Computed values

formula, space group, system, method, remark, result
NaLiTe₂, P6₃/mmc, under biaxial strain of -1.5% in the (0001) plane, PBEsol, -, E_strained − E_unstrained 2.396 meV/atom; average in-plane stress (σ_xx + σ_yy)/2 (tensile > 0) -0.899 GPa
WMoTe₄, -, "two-dimensional structure, in-plane ε_xx = ε_yy = +4%", PW91, -, E_strained − E_unstrained 41.59 meV/atom; avg. in-plane σ_2D (tension > 0) 3.810 N/m
InGaSeTe, R3m, under biaxial strain of -3% in the (0001) plane, LDA, -, E_strained − E_unstrained 15.29 meV/atom; average in-plane stress (σ_xx + σ_yy)/2 (tensile > 0) -3.034 GPa
Ti₂TaC₂Si, P6₃mc, under biaxial strain of +0.75% in the (0001) plane, PBE, doubtful, E_strained − E_unstrained 1.425 meV/atom
Cd₅S₃Se₂, R3m, "(0001) biaxial strain, ε_∥ = +3%, ε_⊥ = 0", PET-MAD-S 1.6 (machine-learned potential), -, E_strained − E_unstrained 17.90 meV/atom; average in-plane stress (σ_xx + σ_yy)/2 (tensile > 0) 3.339 GPa
Ga₂AlSb₃, I4̄m2, +1.5% shear deformation between [110] and [001], PBE, -, E_strained − E_unstrained 0.759 meV/atom; shear stress σ_s 0.538 GPa
Si₅Ge₃, P4̄3m, under biaxial strain of -2.4% in the (111) plane, PBE, -, E_strained − E_unstrained 15.40 meV/atom; average in-plane stress (σ_xx + σ_yy)/2 (tensile > 0) -4.971 GPa
2H-silicon carbide, P6₃mc, "ε_[0001] = -0.5%, uniaxial", PBE, -, "E_strained − E_unstrained 0.446 meV/atom; σ (uniaxial, tension positive) -2.646 GPa"
Mg₃Zn₂O₅, R3̄m, "ε_[0001] = +1.5%, uniaxial", PBEsol, -, "E_strained − E_unstrained 1.912 meV/atom; σ (uniaxial, tension positive) 4.274 GPa"
MgZnO₂, P3m1, "(0001) biaxial strain, ε_∥ = +1.5%, ε_⊥ = 0", PBE, -, E_strained − E_unstrained 4.692 meV/atom; average in-plane stress (σ_xx + σ_yy)/2 (tensile > 0) 4.098 GPa
zirconium germanate (ZrGeO₄), R3̄m, +3.6% shear deformation between [11̄00] and [0001], rigid-ion Morse (force field), -, E_strained − E_unstrained 1.390 meV/atom; shear stress σ_s 0.468 GPa
SnSi₇, Pm, under biaxial strain of -0.5% in the (001) plane, PET-MAD-S 1.6 (machine-learned potential), -, E_strained − E_unstrained 0.453 meV/atom; average in-plane stress (σ_xx + σ_yy)/2 (tensile > 0) -0.674 GPa